Calculated properties

compound, space group, theory, ΔH_f [eV atom⁻¹]
K5AgO2Te, P4/mmm, HSE06, -1.04
BaTe₃, P-42₁m, PET-MAD-S 1.6 (machine-learned potential), -1.07
cubic BaNbO₃, -, SevenNet-0 (machine-learned potential), -2.81
VW₂N₃, Cm, r2SCAN, -0.63